First-principles data

gas-phase ion-pair formation e⁻ + Si(iPr)F3 → Si(iPr)F2⁺ + F⁻ + e⁻; PBE0-D3(BJ)//ωB97X-D3(BJ) (remark: not checked against measurements); 0 K thermochemical limit for the reaction 10.98 eV
low-density amorphous form of SiO₂, one Kr atom, at one cell's bottleneck, in a ring of 9 Si and 9 O atoms, centred 2.58 Å from the nearest atom of the undisturbed glass, closest contact Kr to O 2.88 Å; r²SCAN+rVV10 (remark: not checked against measurements; the glass is a bond-switching model); activation energy for permeation, from the gas phase to the top of the easiest path through the glass 0.19 eV; bottleneck energy of the easiest diffusion path through the glass, relative to the most stable site 0.47 eV; zero-point energy correction to the permeation barrier 0.01 eV
CH₂CHCHCH₂O(ads) on Ru(10-15); rev-vdW-DF2; nearest surface Ru distance from adsorbate C 2.12 Å; nearest surface Ru distance from adsorbate O 1.90 Å; maximum C–C bond distance in the adsorbate 1.52 Å; d(C–O) in the adsorbate 1.43 Å
free-standing (010) slab of polar orthorhombic (Pca21) HfO₂ with 6 cation layers, polar axis c, with 1 HF taken up on each face per 26 Å² cell; r²SCAN+rVV10 (remark: not checked against measurements); bulk-referenced out-of-plane strain between cation planes 1 and 2 (labeled from the surface, two-face average) -1.4 %; bulk-referenced out-of-plane strain between cation planes 2 and 3 (labeled from the surface, two-face average) 0.1 %; bulk-referenced out-of-plane strain between cation planes 3 and 4 (labeled from the surface, two-face average) -0.5 %
gaseous tetrakis(ethylmethylamido)tin (Sn(NEtMe)4), Sn atom (bonded to 4 N), isolated molecule; HSE06 ΔSCF on r²SCAN+rVV10 geometries (remark: its calibration, in a metal, may not carry over); Sn 3d5/2 binding energy (referenced to the vacuum level, calibrated to one measured line) 491.49 eV
BF₃ on the 2×1 reconstructed Si(100) surface terminated by one H per dimer atom, coverage 0.85 per nm², intact; r²SCAN+rVV10 (remark: not checked against measurements); adsorbate binding energy Eb (more negative = stronger binding) -0.22 eV
gas-phase dissociative electron attachment e⁻ + InH2(OEt) → InH(OEt) + H⁻; r²SCAN-D4//ωB97X-D3(BJ) (remark: not checked against measurements); 0 K thermochemical limit for the reaction 2.12 eV
gaseous Zn(iPr)2, name: diisopropylzinc; PBE0-D3(BJ)//ωB97X-D3(BJ) (remark: not checked against measurements; the ion is at best metastable); AEA -0.30 eV; E(neutral) − E(anion) at the anion's equilibrium geometry 0.34 eV